First-principles data

[DFT (LDA)] Mn2Hg3Se2Te3 [C2/m]: calculated energy band gap = 0.00 eV
[PBEsol+SOC] Hf2Co6C [Fm-3m]: calculated energy band gap = 0.00 eV
[MS2] TaNbTe [P4mm]: calculated energy band gap = 0.00 eV
[DFT-PBEsol] Fe2CoCuB4 [Imm2], -1.6% uniaxial strain along [100]: calculated energy band gap = 0.00 eV
[DFT-HSE06] Ba2VO3H [Immm], at 3 GPa: calculated energy band gap = 2.94 eV
[DFT-HSE06] Rh2ZnPdBi8 [Pmmm]: calculated energy band gap = 0.00 eV
[DFT-r2SCAN] Mg6Pd2AlGa [Pmm2], uniaxial strain ∥ [010]: +1%: calculated energy band gap = 0.00 eV
[DFT-r2SCAN] Cu2CdGeSe2Te2 [P1], 67% unlike-species pairs, P1 ordering (remark: doubtful: the gap is so narrow that the bands may be crossed or inverted): calculated energy band gap = 0.13 eV
[DFT-HSE06] B8 aluminium arsenide, uniaxial strain ∥ [0001]: -2%: calculated energy band gap = 0.00 eV; vs experimental value: unstrained AlAs (F-43m): band gap 2.2 eV (298 K)
[DFT (LDA)] C5H5NS3 [P-1]: calculated energy band gap = 1.09 eV
[DFT (LDA)] D022 VPd3 [I4/mmm]: calculated energy band gap = 0.00 eV
[DFT-PBEsol] Cs2SrZn2S4 [C2/m]: calculated energy band gap = 2.32 eV
[LAK] TiRhAuSn [F-43m], using the TiRhCuSn cell parameters: calculated energy band gap = 0.00 eV
[r2SCAN+SOC] Fe2S2ClI [Pmm2]: calculated energy band gap = 0.00 eV
[LMBJ] AgHgSI [Pmma], +1.6% equibiaxial strain in (001): calculated energy band gap = 2.20 eV
[rVV10+SOC] CePtSi [I41md], at 3 GPa: calculated energy band gap = 0.00 eV; vs experimental value: CePtSi (I41md) at ambient pressure: band gap 0 eV (a metal, no gap)
[DFT-HSE06] Ba2CaMoO6 [I4/m]: calculated energy band gap = 3.58 eV
[DFT-HSE06] TlGeBiI6 [P312]: calculated energy band gap = 2.42 eV
[revM11] HgZn3S4 [P-43m], P-43m order: calculated energy band gap = 7.07 eV
[WC] NiWSe4 [P2/c]: calculated energy band gap = 0.00 eV
[DFT-HSE06] Pb3Zn3S2Se4 [P3m1]: calculated energy band gap = 1.09 eV
[DFT-HSE06] YCo2Si2 [I4/mmm], at 5 GPa: calculated energy band gap = 0.00 eV
[DFT-r2SCAN] Hf5WZn2 [I4/mmm]: calculated energy band gap = 0.00 eV
[DFT-HSE06] Na2NiSnO4 [P2/m], up-up-down spin configuration: calculated energy band gap = 3.18 eV